HSE06 run on SrMg6Au4 (space group P-6m2, #187), neutral magnesium-on-gold antisite (MgAu) (9-fold site), 33-atom cell finished: D(E) averaged from about 0.4 eV below to about 0.4 eV above EF = 0.393 states/eV per atom
r2SCAN run on ScPd2Ag (space group P4/mmm, #123), lithium atom occupying a silver lattice site (LiAg), 1 in 8 finished: a = 4.139 Å, c = 3.774 Å, average distance from the dopant site to its 12 nearest neighbors = 2.820 Å, volumetric strain based on volume per atom = -0.487 %
SevenNet-0 (machine-learned potential) run on MnFe5GeGa (space group Amm2, #38) finished: E_f = -0.15 eV per atom
LDA run on (010) Cs2Ge3Te5 surface (space group C2/m, #12), 8.7 Å film (remark: doubtful: it includes the strain energy of another functional's geometry) finished: surface energy σ = 0.30 J/m2
r2SCAN run on AgAl3 (space group Pmmn), (010) surface, 8.0 Å film finished: work function = 4.43 eV
r2SCAN+D3(BJ)-ATM+SOC run on Ca2Rh (space group Fm-3m), (111) surface, 3.9 Å film finished: work function = 2.67 eV
N12 run on RhNiAl (space group Fmmm, #69) (remark: doubtful: it relaxed to a cell whose proportions differ from the given one's by over 8%) finished: mean atomic volume = 14.2 Å³/atom
rev-vdW-DF2 run on (11-20) Sc2InS surface (space group R3m, #160), 3.5 Å film finished: D(E) averaged from about 0.2 eV below to about 0.2 eV above EF = 1.150 states/eV per atom
MS1 run on (001) WInO4 surface (space group P2_1/c, #14), 10.6 Å film finished: electron affinity χ = 4.54 eV
BEEF-vdW run on Sr2Pd6Cu3Ag (space group P-6m2, #187) finished: mean atomic volume = 19.2 Å³/atom
HISS run on Ga2Al3PAs4 (space group R3m), (11-20) surface, 8.0 Å film finished: theoretical minimum direct band gap = 2.436 eV
r2SCAN run on kesterite Cu2ZnSnSe4 (space group I-4, #82), bismuth atom occupying a tin lattice site (BiSn), 1 in 4 finished: energy of substitution = 1.00 eV
r2SCAN+D3(BJ) run on SbSI (space group C2/m, #12), tellurium atom occupying an iodine lattice site (TeI), 1 in 12 finished: theoretical widest band gap in the vicinity of the Fermi level = 1.138 eV, theoretical ε(lowest unoccupied) − ε(highest occupied) = 0.075 eV [expt.: undoped SbSI (phase not stated): optical gap = 1.79 eV (indirect forbidden gap, powdered single crystals, Kubelka-Munk fit, diffuse reflectance)]
PBEsol run on LuZn12 (space group C2/m, #12) finished: D(E) averaged from about 0.4 eV below to about 0.4 eV above EF = 0.218 states/eV per atom
r2SCAN run on tetragonal InTe (space group I4/mcm), Sn substituting for In (4-fold site), 1 in 16 (remark: doubtful) finished: total spin magnetic moment of the cell = 0.956 μ_B
r2SCAN run on ScTiIr (space group Pnma), (001) surface, 7.7 Å film finished: D(E) averaged from about 0.2 eV below to about 0.2 eV above EF = 1.035 states/eV per atom
PBEsol run on BaSrZr2O6 (space group I-42m, #121) (remark: without LO-TO splitting) finished: top zone-centre optical mode = 787 cm-1
r2SCAN run on Y4AuAg3 (space group P4/mmm) finished: D(E) averaged from about 0.4 eV below to about 0.4 eV above EF = 0.664 states/eV per atom
r2SCAN run on Ti4CrN5 (space group I4/mmm), (001) surface, 10.4 Å film (remark: not the ground state) finished: mean NN distance = 2.066 Å, slab thickness between the outermost nuclei = 8.511 Å, shortest nearest-neighbor distance = 2.024 Å
PET-MAD-S 1.6 (machine-learned potential) run on Sc6IrAs2 (space group P-62m, #189) finished: incompressibility = 83 GPa
HSE06+D3 run on CdHgAsBr (space group Pmma, #51) finished: theoretical minimum direct band gap = 1.891 eV
vdW-DF3-opt2 run on Hf3S4Se2 (space group P31m, #157), isolated sheet, 2 layers (remark: doubtful) finished: electron affinity χ = 5.22 eV
PBEsol run on Ti4CoGe3 (space group I4/mcm, #140) finished: E_f = -0.66 eV per atom
PBEsol run on (101) V8Sn surface (space group I4/mmm, #139), 8.6 Å film finished: work function = 3.73 eV